Computed values

| Crystal | Symmetry | Case | Method | Remark | Result |
|---|---|---|---|---|---|
| Sr₂Na | C2/m | slab: large | RPBE | - | adsorption energy of OH by RPBE -2.12 eV |
| wurtzite AlN | P63mc | - | r2SCAN+rVV10, without spin-orbit coupling, averaged at 300 K, over all directions | - | mean hole mass 1.01 mₑ |
| AlNaTe₃ | P2₁/c | - | r2SCAN+rVV10 | - | energy of formation -0.62 eV/atom |
| ScHf4N5 | R-3m | (10-17) surface | DFT (r2SCAN) | - | surface energy 1.81 J/m2 |
| Th3RuTe2 | P4/mmm | - | hybrid DFT (HSE06) | - | calculated band gap 0.00 eV |
| Fe₂Re₃Si₃ | P6₃/mcm | (213̄0) face | DFT (r2SCAN) | - | work function 4.78 eV |
| Ga3O3(AsO4) | R3m | (11-23) surface | DFT (r2SCAN) | may be polar | surface energy 1.35 J/m2 |
| TiScP | Pnma | - | DFT (r2SCAN) | - | calculated band gap 0.00 eV |